First-principles data

At the HSE06 level, orthorhombic S1 Se2 Sr3(010) surface (space group Immm) (t_film = 12.3 Å) shows an ionization potential of 5.1 eV.
At the LDA level, a 2D sheet of monoclinic Ca1 Cd1 I4 (space group C2/m) (1 layer thick) shows an ionization potential of 6.7 eV.
According to WC, monoclinic ordered HgS0.6Se0.4(100) surface (space group C2) (t_film = 14.2 Å) has an ionization potential of 5.6 eV.
According to HSE06, tetragonal F6 Mn1 Na1 Rb2(100) surface (space group I4/mmm) (t_film = 8.8 Å) has an ionization potential of 7.1 eV.
According to HSE06, orthorhombic Al2 C3 Th2(010) surface (space group Pnnm) (t_film = 5.8 Å) has an ionization potential of 3.4 eV.
At the sX-LDA level, hexagonal As1 Au2 P1 Sr2(11-20) surface (space group P-6m2) (t_film = 11.0 Å) shows an ionization potential of 4.1 eV.
At the vdW-DF2 level, the (11-20) surface of In4P2AsSb (space group P3m1) (10.7 Å film) shows an ionization potential of 5.1 eV.
At the HSE06 level, a 2D sheet of hexagonal Fe2 Ga2 S5 (space group P6_3/mmc) (1 layer thick) (remark: not the ground state; doubtful) shows an ionization potential of 5.0 eV.